First-principles data

CsWS3 in Immm, (010) surface | r2SCAN+rVV10 | γ_surf 0.23 J m-2
(100) Mg₂Zn surface in Ibam, orthorhombic | DFT-r2SCAN | γ_surf 0.91 J m-2
Zr3Ti3W4S20 in P3, (0001) surface | r2SCAN+rVV10 | γ_surf 0.15 J m-2
(110) K₄SiSe₂S₂ surface in P2₁2₁2, orthorhombic | r2SCAN+rVV10 | γ_surf 0.29 J m-2
(110) Al₆As₄S₃ surface in Cmc2₁, orthorhombic | r2SCAN+rVV10 | γ_surf 0.75 J m-2
(101) La₃NiBi surface in Pnma, orthorhombic | DFT-r2SCAN | γ_surf 0.75 J m-2
(120) TiNb₃Re₂B₄ surface in Amm2, orthorhombic | DFT-r2SCAN | γ_surf 3.55 J m-2
SrMgSi2O6 in C2/c, (110) surface | DFT-r2SCAN | γ_surf 0.96 J m-2
Sr3Pt2 in R-3, (10-11) surface | DFT-r2SCAN | γ_surf 0.55 J m-2
(101̄1) GeNb₄S₈ surface in P6₃/mmc, hexagonal | r2SCAN+rVV10 | γ_surf 0.93 J m-2
(011̄1) ordered Ba₀.₂₅Ca₀.₇₅Mg₂N₂ surface in P3̄m1, trigonal | DFT-r2SCAN | γ_surf 0.94 J m-2
(0001) cesium graphite surface in P6₃/mmc, hexagonal | DFT-r2SCAN (remark: perhaps lowered by a distortion) | γ_surf 0.19 J m-2
(101) tantala surface in I4̄m2, tetragonal | DFT-r2SCAN | γ_surf 1.27 J m-2
(100) BaCuSi surface in P2₁3, cubic | DFT-r2SCAN | γ_surf 0.77 J m-2
ZnGa11N12 in P31m, (20-21) surface | DFT-r2SCAN | γ_surf 2.07 J m-2
(101) LiAgAlBS₄ surface in I4̄, tetragonal | DFT-r2SCAN | γ_surf 0.39 J m-2